Q: What does HISS give for the Sb-for-Si substitution at an undercoordinated Si site (three Si–N back bonds, one dangling bond) near the interface in SiO2-capped Si3N4 (2.0 Å into the amorphous Si3N4 from interface 1) (remark: one site in one model; shallow levels aren't counted; the defect moves or rebonds away from this site)?
A: The lowest-formation-energy charge state with the Fermi level at the valence band edge of amorphous Si3N4 is 0.00 e and the stable charge state with the Fermi level at the conduction band minimum of a-Si3N4 is -2 e.